ZnInGaO4 (R3m), Li on In's site, ordered model, charge -2, no free-carrier scattering, 1e20 defects/cm³ | HSE06 (partly with r²SCAN force constants) + T-matrix and Boltzmann transport (remark: the same calculation in r2SCAN missed its lab check on dopants that give free carriers; the defect's scattering is probably a little low; the real, disordered material conducts heat much less well; rough, as an atom is too loosely held to be harmonic) | mean phonon-defect scattering rate (4 THz) 110 ns⁻¹
tetragonal GeO₂, W incorporated on the Ge sublattice (W_Ge), q = +1, 1 unpaired spin, defect density 1e20 cm⁻³, without phonon-carrier scattering | r²SCAN + T-matrix and Boltzmann transport (remark: this method missed its lab check on dopants that give free carriers; the defect's scattering is probably a little low; leaves out scattering by the defect's spin or reorientation) | mean phonon-defect scattering rate (1.5 THz) 0.63 ns⁻¹ | mean phonon-defect scattering rate (2 THz) 2.4 ns⁻¹ | mean phonon-defect scattering rate (3 THz) 35 ns⁻¹ | mean phonon-defect scattering rate (4 THz) 150 ns⁻¹ | mean phonon-defect scattering rate (6 THz) 56 ns⁻¹ | mean phonon-defect scattering rate (8 THz) 42 ns⁻¹
beta-Ga₂O₃, W incorporated on the Ga sublattice (W_Ga), octahedrally coordinated Ga site, +2 charge state, 1 unpaired electron, free-carrier scattering excluded, defect density 1×10²⁰ /cm³ | r²SCAN + T-matrix and Boltzmann transport (remark: this method missed its lab check on dopants that give free carriers; the defect's scattering is probably a little low; leaves out scattering by the defect's spin or reorientation) | mean phonon-defect scattering rate (1.5 THz) 4.6 ns⁻¹ | mean phonon-defect scattering rate (2 THz) 40 ns⁻¹ | mean phonon-defect scattering rate (3 THz) 110 ns⁻¹ | mean phonon-defect scattering rate (4 THz) 90 ns⁻¹ | mean phonon-defect scattering rate (6 THz) 77 ns⁻¹
diamond (C), substitutional Se impurity (Se_C), q = +1, 1 unpaired spin, defect density 1e20 cm⁻³, without phonon-carrier scattering | r²SCAN + T-matrix and Boltzmann transport (remark: this method missed its lab check on dopants that give free carriers; leaves out scattering by the defect's spin or reorientation) | mean phonon-defect scattering rate (4 THz) 6.8 ns⁻¹ | mean phonon-defect scattering rate (6 THz) 210 ns⁻¹ | mean phonon-defect scattering rate (8 THz) 540 ns⁻¹ | mean phonon-defect scattering rate (12 THz) 260 ns⁻¹ | mean phonon-defect scattering rate (16 THz) 170 ns⁻¹ | mean phonon-defect scattering rate (24 THz) 130 ns⁻¹
2H-AlN, Cr incorporated on the Al sublattice (Cr_Al), neutral charge state, spin moment 3 μB, defect density 1×10²⁰ cm⁻³ | HSE06 (partly with r²SCAN force constants) + T-matrix and Boltzmann transport (remark: the same calculation in r2SCAN missed its lab check; leaves out scattering by the defect's spin or reorientation; from a small supercell, whose images affect the defect strongly; the force constants are rough) | mean phonon-defect scattering rate (2 THz) 2.6 ns⁻¹ | mean phonon-defect scattering rate (3 THz) 24 ns⁻¹ | mean phonon-defect scattering rate (4 THz) 140 ns⁻¹ | mean phonon-defect scattering rate (6 THz) 170 ns⁻¹ | mean phonon-defect scattering rate (8 THz) 82 ns⁻¹ | mean phonon-defect scattering rate (12 THz) 62 ns⁻¹
MgO (Fm3̄m), Sb incorporated on the Mg sublattice (Sb_Mg), N_defect = 1e20 cm^-3, charge state -1, free-carrier scattering omitted | r²SCAN + T-matrix and Boltzmann transport (remark: this method missed its lab check on dopants that give free carriers; the defect's scattering is probably a little low) | mean phonon-defect scattering rate (2 THz) 640 ns⁻¹ | mean phonon-defect scattering rate (3 THz) 630 ns⁻¹ | mean phonon-defect scattering rate (4 THz) 440 ns⁻¹ | mean phonon-defect scattering rate (6 THz) 370 ns⁻¹ | mean phonon-defect scattering rate (8 THz) 250 ns⁻¹ | mean phonon-defect scattering rate (12 THz) 280 ns⁻¹
β-SiC, Cu incorporated on the C sublattice (Cu_C), neutral charge state, spin moment 3 μB, defect density 1×10²⁰ cm⁻³ | HSE06 (partly with r²SCAN force constants) + T-matrix and Boltzmann transport (remark: the same calculation in r2SCAN missed its lab check; leaves out scattering by the defect's spin or reorientation; from a small supercell, whose images affect the defect strongly) | mean phonon-defect scattering rate (2 THz) 0.72 ns⁻¹ | mean phonon-defect scattering rate (3 THz) 12 ns⁻¹ | mean phonon-defect scattering rate (4 THz) 630 ns⁻¹ | mean phonon-defect scattering rate (6 THz) 55 ns⁻¹ | mean phonon-defect scattering rate (8 THz) 110 ns⁻¹ | mean phonon-defect scattering rate (12 THz) 120 ns⁻¹
zinc blende ZnTe, Ga incorporated on the Zn sublattice (Ga_Zn), N_defect = 1e20 cm^-3, charge state +1, free-carrier scattering omitted | HSE06 (partly with r²SCAN force constants) + T-matrix and Boltzmann transport (remark: the same calculation in r2SCAN missed its lab check on dopants that give free carriers; the defect's scattering is probably a little low) | mean phonon-defect scattering rate (0.5 THz) 0.018 ns⁻¹ | mean phonon-defect scattering rate (1 THz) 0.39 ns⁻¹ | mean phonon-defect scattering rate (1.5 THz) 5.5 ns⁻¹ | mean phonon-defect scattering rate (2 THz) 8.8 ns⁻¹